Calculated properties

At the PBEsol level, an individual Rh atom on the (100) surface of Cu (remark: the same calculation in r2SCAN+rVV10 missed its lab check on barriers) shows a hopping diffusion barrier in the easiest direction of 0.974 eV and a barrier for exchange with a surface atom of 0.783 eV.
At the PBEsol level, a single Au adatom on Ag(111) (remark: the same calculation in r2SCAN+rVV10 missed its lab check on barriers) shows a hopping diffusion barrier in the easiest direction of 0.089 eV.
At the RPBE level, one Cl atom adsorbed on bare NiSi(010) (Pnma, b < a and b < c) (remark: the same calculation in r2SCAN+rVV10 missed its lab check on barriers; probably depends on the cell's size; the thin slab distorts; the surface is metastable, as it has a lower form) shows a hopping diffusion barrier in the easiest direction of 0.454 eV and a hopping diffusion barrier in the second easiest direction of 0.956 eV.
At the RPBE level, a single adatom of Ru on Mo(110) with one quarter of its top-layer sites taken by Al (remark: not checked against measurements; the added element's arrangement is assumed) shows a hopping diffusion barrier in the easiest direction of 0.885 eV.